one-shot HSE06 on r2SCAN+rVV10 orbitals and geometries predicts that a freestanding HfO2 membrane with (111) faces and 10 cation layers, derived from the monoclinic P21/c polymorph (unpassivated) (remark: not checked against measurements) has a surface energy (mean of both faces) of 1.4 J/m2 and an energy relative to the bulk monoclinic (P21/c) phase of 204.7 meV per cation.

PBEsol on r2SCAN+rVV10 geometries gives a freestanding ZnO thin film with (10-10) orientation and 6 cation layers derived from the wurtzite structure (P63mc) (2 adsorbed H2O per face in a 2×1 cell (34 Å²)) (remark: not checked against measurements; sensitive to the arrangement of H) a magnitude of the difference between its faces' vacuum levels of 0.00 eV.

DFT (r2SCAN) gives NiAs-type CuSn (crystal structure from r2SCAN) a product ρλ of resistivity and mean free path (constant mean free path, along a) of 8.75 ×10⁻¹⁶ Ω m², a product ρλ of resistivity and mean free path (constant mean free path, along c) of 10.2 ×10⁻¹⁶ Ω m² and a product ρλ of resistivity and mean free path (constant mean free path, from the conductivity's mean over directions) of 9.19 ×10⁻¹⁶ Ω m².

scalar-relativistic Hartree-Fock gives a single gas-phase pair of neutral Rb and In atoms (lowest-energy electronic solution found, vs. two non-interacting atoms) (remark: not checked against measurements) an interaction energy (0.3 Å apart) of 10756.0 eV, an interaction energy (0.35 Å apart) of 7346.6 eV, an interaction energy (0.4 Å apart) of 5173.0 eV, an interaction energy (0.45 Å apart) of 3647.8 eV, an interaction energy (0.5 Å apart) of 2655.0 eV and an interaction energy (0.6 Å apart) of 1522.6 eV.

ωB97M-V//r2SCAN+rVV10 predicts that adsorbed C2H4 on a bare α-Al2O3 (0001) surface (molecularly adsorbed at 0.73 per nm²) has an adsorption energy (negative if bound) of -0.89 eV.

HSE06 (partly with r2SCAN force constants) + T-matrix and Boltzmann transport gives an oxygen substitutional in diamond-cubic Ge in Fd-3m (q = -1, S = 1/2, O displaced into an interstitial-vacancy-like configuration, defect density 1e20 cm⁻³, without electron-phonon scattering) (remark: the same calculation in r2SCAN missed its lab check on dopants that give free carriers; leaves out scattering by the defect's spin or reorientation; from a small supercell, whose images affect the defect strongly; rough, as an atom is too loosely held to be harmonic) a lattice thermal conductivity at 300 K (free paths limited by boundaries to 20 nm) of 5.75 W/(m K), a lattice thermal conductivity at 300 K (free paths limited by boundaries to 100 nm) of 9.36 W/(m K) and a lattice thermal conductivity at 300 K (free paths limited by boundaries to 1000 nm) of 13.8 W/(m K).

DFT (r2SCAN) predicts that a Ga atom (bonded to 4 O; 3.34 Å from the defect) at an O vacancy holding one H (charge -1; as H on metal; the missing O was bonded to 3 In; nearest metals In at 1.8 Å, In at 1.9 Å, In at 2.1 Å, Ga at 3.5 Å and In at 3.7 Å) in amorphous In-Ga-Zn-O (In:Ga:Zn = 3:1:1) (remark: such values missed their lab check; a learned potential made the glass; it may ionize in a larger cell; metals trap two of the electrons, and in HSE06 such forms are almost never as stable as charge +1) has a quadrupole coupling C_Q of ⁷¹Ga of 20.1 MHz and a field-gradient asymmetry η of 0.15.

r2SCAN on r2SCAN+rVV10 geometries predicts that the adsorbed product of the step OMe* → O* + CH3* (earlier: OMe is adsorbed alone) on bare Ru(0001) slab (adsorbed at an areal density of 0.99/nm²) (remark: the product may have lower forms) has a work function with the adsorbate of 4.73 eV.

HSE06-D3(BJ)//r2SCAN+rVV10 gives the reaction SiH4(g) → SiH3* + H* (dissociative adsorption) at the two atoms of one dimer (bare Si and bare Si) on clean Si(001)-(2×1) modelled with a four-dimer supercell (lateral cell area of 1.18 nm²) (remark: not checked against measurements) an adsorption energy before reaction (negative if bound) of -0.49 eV and a reaction energy (from the separated reactants to the product) of -2.28 eV.

r2SCAN + transition-state theory predicts that H interstitial in amorphous Ga-Zn-O (Ga:Zn = 5:1) (number of atoms: 174, sample index: 6) (remark: a learned potential made the glass; the activation energy is too high, to judge by measurements) has a log10 of the defect's diffusivity in cm²/s (charge +1, at 100 °C) of -23.8, a log10 of the defect's diffusivity in cm²/s (charge +1, at 200 °C) of -18.9, a log10 of the defect's diffusivity in cm²/s (charge +1, at 300 °C) of -15.6 and a log10 of the defect's diffusivity in cm²/s (charge +1, at 400 °C) of -13.3.

optB88-vdW//r2SCAN+rVV10 gives the reaction O-H* + SiCl4 → O-SiCl3* + HCl on amorphous SiO2 with 4.1 OH/nm² (slab cell with a surface area of 1.45 nm²) (remark: not checked against measurements; one patch of a glass that a learned potential made; the slab has a lower form) a reaction energy (from the separated reactants to the adsorbed products) of -0.75 eV, a reaction energy (from the separated reactants to the separated products) of -0.38 eV and a desorption energy of the gaseous product of 0.37 eV.

DFT-PBEsol gives CaZrO3 with the perovskite structure (Cc-symmetry film with +3% equibiaxial strain in the (001) plane) (remark: not checked against measurements) a lowest zone-center optical phonon (20-atom cell, no LO-TO splitting) of 97 cm-1 and a highest zone-center optical phonon (20-atom cell, no LO-TO splitting) of 741 cm-1.

DFT-PBEsol gives a chromium atom occupying a tantalum lattice site in WC-type TaN (remark: not checked against measurements) a lowest principal value of the elastic dipole (positive if it expands the crystal) of -14.6 eV, a middle principal value of the elastic dipole (positive if it expands the crystal) of -9.2 eV and a highest principal value of the elastic dipole (positive if it expands the crystal) of -9.2 eV.

r2SCAN+rVV10//rev-vdW-DF2 predicts that an adlayer of atomic Mo on Mo/N-terminated β-Mo2N(001) (lateral cell area: 1.08 nm²) (remark: not checked against measurements) has a mean formation energy per adsorbate (0.9 per nm², against Mo(s)) of 2.27 eV.

DFT (r2SCAN) predicts that glide on (0001) with slip vector 1/3[2-1-10] in InP in P6_3mc (shuffle-set slip) (remark: not checked against measurements) has a unstable stacking fault energy (relaxed only along the normal) of 1020 mJ/m², a fraction of the slip at the energy's maximum (relaxed only along the normal) of 0.5 and a greatest restoring stress (relaxed only along the normal) of 8.20 GPa.

DFT (r2SCAN) predicts that an In atom (with a share of the trapped electrons; neighbours O at 2.07, 2.13, 2.18 and 2.28 Å; nearest metal Ga at 2.70 Å; 1.83 Å from the defect) at an O vacancy (charge 0; the missing O was bonded to 2 In, 1 Ga and 1 Zn; nearest metals Ga at 1.6 Å, In at 1.8 Å, Zn at 2.3 Å, In at 2.7 Å and In at 3.5 Å) in amorphous In-Ga-Zn-O (In:Ga:Zn = 5:1:6) (remark: a learned potential made the glass) has a gain of s electrons in the atom's sphere (relative to the same atom without the defect) of 0.07.

RPBE//rev-vdW-DF2 gives a Ti5Si3(10-10) slab in P6_3/mcm (outer planes as cut: Ti2/Ti2Si2/Ti2/Ti2 at depths of 0.0/1.6/3.2/3.8 Å) (remark: not checked against measurements) a work function of 3.7 eV. Measurements on Ti5Si3 (P63/mcm) find a work function of 3.71 eV.

PBEsol + Landauer transport predicts that the hcp Ru(0001) / D023 Al3Zr(114) junction (bottom-to-top order, 28:3 surface-cell match, maximum strain 1.1%, 13° twist between close-packed rows of successive crystals) (remark: the same calculation in r2SCAN missed its lab check on sharp joins of pure metals; an idealized interface) has a specific resistance of 1.91 fΩ m², a mean electron reflection probability (incident from the lower Ru) of 83.0 %, a mean electron reflection probability (incident from the upper Al3Zr) of 26.1 % and a Landauer conductance per area of 0.2849 ×10¹⁵ S/m².

CCSD(T)//ωB97X-D3(BJ) gives the electron-attachment-induced cleavage of vapor-phase SiCl3Br into neutral SiCl2Br and the atomic chlorine anion (remark: not checked against measurements) a thermochemical threshold energy at 0 K of 1.10 eV.

r2SCAN on HSE06 geometries gives the vacancy–oxygen complex (V_Ga–O_N) in alpha-GaN (charge -1, spin 1/2, about C1 symmetry, nucleus: N with 3 Ga at 1.92 to 1.93 Å, with the most spin) (remark: in a test radical the isotropic part was over 25% off the all-electron value) an isotropic ¹⁴N hyperfine coupling a of 58.9 MHz and an axial ¹⁴N hyperfine coupling b (A∥ = a + 2b) of 36.0 MHz.

G₀W₀@r2SCAN gives free-standing monolayer 2H-WTe2 a computed band gap of 1.71 eV.

harmonic transition-state theory on optB88-vdW//rev-vdW-DF2 gives the reaction WO2Br2* → WOBr2* + O* on W(110) (remark: the same calculation in rev-vdW-DF2 missed its lab check on barriers; a bond is so stretched that an adsorbate may be little more than its pieces; the barrier may be far too high, as the path may not begin at the reactant's lowest pose; no saddle, as the path falls straight to the products; further bonds break past the saddle) a log10 of the forward rate constant in s⁻¹ (200 °C) of 7.3, a log10 of the forward rate constant in s⁻¹ (300 °C) of 8.2 and a log10 of the forward rate constant in s⁻¹ (400 °C) of 8.8.

ωB97M-V//ωB97X-D3(BJ) gives the gas-phase dissociation InCl(OEt)⁺ → InCl + OEt⁺ (rearranged) (remark: not checked against measurements; the ion is at best metastable) a dissociation energy at 0 K of -0.27 eV.

LAK on r2SCAN geometries predicts that an O atom (bonded to 2 In and 2 Zn; 3.34 Å from the defect) at an O vacancy (charge +2; the missing O was bonded to 1 In, 1 Ga and 1 Zn; nearest metals In at 1.7 Å, Zn at 2.1 Å, Zn at 3.0 Å, Ga at 3.1 Å and Ga at 3.4 Å) in InGaZnO4 (amorphous) (remark: such values missed their lab check; a learned potential made the glass; includes a lasting rearrangement of the glass) has a quadrupole coupling C_Q of ¹⁷O of 3.05 MHz.

rev-vdW-DF2 predicts that adsorbed PH2 on Al-terminated RuAl(100) has a net Bader charge on the adsorbate of -0.87 e, a work function change on adsorption (one adsorbate per 1.07 nm²) of 0.17 eV and a highest harmonic wavenumber of the adsorbate of 2270 cm-1.

r2SCAN + defect scattering theory gives off-center Cl on Si's site in W5Si3 in I4/mcm (the 4a Si site) (remark: not checked against measurements; spin-orbit coupling would change it) a residual resistivity in the dilute limit (averaged over directions) of 39.8 μΩ cm per at.%, a residual resistivity in the dilute limit (along a) of 37.2 μΩ cm per at.% and a residual resistivity in the dilute limit (along c) of 45.1 μΩ cm per at.%.

RPBE//r2SCAN+rVV10 predicts that the reaction N-BCl2* + NH3 → N-BCl(NH2)* + HCl (co-reactant's ligand exchange; following N-H* + BCl3 → N-BCl2* + HCl; the grafted B is bonded to one NH of the surface) on β-phase Si3N4(0001) with surface group densities of 6.0 nm⁻² (NH2) and 6.0 nm⁻² (NH) (lateral cell area of 1.50 nm²) (remark: not checked against measurements) has an adsorption energy before reaction (negative if bound) of -0.30 eV, a reaction energy (from the separated reactants to the separated products) of -0.03 eV, a reaction energy (from the separated reactants to the adsorbed products, before desorption) of -0.57 eV and a desorption energy of the gaseous product of 0.54 eV.

DFT-PBEsol gives the anatase polymorph of TiO2 doped substitutionally with 1 Sr (for Ti) and interstitially with 2 H per 16 formula units (stress-free C2 cell, most stable atomic arrangement found, axes from the ideal anatase lattice (a ≤ b), evaluated for a single domain at 0 K with strain clamped) (remark: the same calculation in r2SCAN+rVV10 missed its lab check) a mean static permittivity of 40.2, a static permittivity along a of 45.9, a static permittivity along b of 45.9 and a static permittivity along c of 28.7.

ωB97M-V//ωB97X-D3(BJ) gives the gas-phase dissociation (CH2SiCl2)2 → C2H4Cl3Si2 (SMILES Cl[Si]1C[Si](Cl)(Cl)C1) + Cl (parent molecule: 1,1,3,3-tetrachloro-1,3-disilacyclobutane) (remark: not checked against measurements) a bond dissociation energy at 0 K of 4.81 eV.

scalar-relativistic CCSD(T) predicts that a single gas-phase pair of neutral Rh and Ir atoms (lowest electronic state found, unrestricted calculation) (remark: unlike r2SCAN's) has a net number of unpaired spins (1.2 Å apart) of 0.00 and a net number of unpaired spins (2 Å apart) of 2.

hybrid DFT (HSE06) predicts that a vacancy of Si in ZrSiO4 in I41/amd (charge -1, spin 1/2, about C1 symmetry, nucleus: O with 1 Si at 1.63 Å and 2 Zr at 2.17 to 2.23 Å, 2.67 Å from the atom with the most spin) (remark: the state is in doubt) has a net p spin on the atom (in its PAW sphere) of 0.014 electrons.

DD-PBE0 on r2SCAN geometries gives La interstitial in hydrogenated amorphous silicon carbonitride (a-SiCN:H, 39 at.% H) (charge +1, Fermi level at the gap centre, ⟨lowest-energy site⟩ averaged over the simulation cells) (remark: not checked against measurements; the glass is a bond-switching model) a solution energy (against a free La atom) of -4.79 eV.